Formula, Symmetry, System, Functional, Remark, Result
α-quartz SiO2, P3221, "C on Si's site next to a vacancy of O, charge +2, C1 symmetry, local vibrational mode: the highest of 2 found about its light atoms, mainly a stretch of O-C", DFT (r2SCAN), further local modes may be missing, fractional contribution of the defect's carbon atom to the kinetic energy of the mode 0.66; fraction of the mode's kinetic energy on one O atom 1.27 Å from the defect C atom 0.23; fraction of the mode's kinetic energy on one O atom 1.28 Å from the defect C atom 0.05; inclination to the c axis of the motion of the carbon atom in the defect 47 deg
β-Si₃N₄(0001) with 6.0 NH₂/nm² and 6.0 NH/nm², -, "band of the symmetric C-H stretch of CH3 bonded to Si (2 modes per cell) at the reacting site after the step N-H* + SiMe3(NMe2) → N-SiMe2(NMe2)* + CH4, in-plane cell area of 1.5 nm²", DFT (PBEsol), "not checked against measurements; the product may have lower forms; rough, from few k-points", "IIR per cell (in-plane, x + y) 6.8 km/mol"